Calculated properties

Li2CaI4 (C2/m) by diffusion Monte Carlo on cohesion (with LDA's fixed nodes) => DMC cohesive energy 3.132 eV/atom
SrAl2Sb2O7 (R32) by diffusion Monte Carlo on cohesion (with LDA's fixed nodes) => DMC cohesive energy 5.38 eV/atom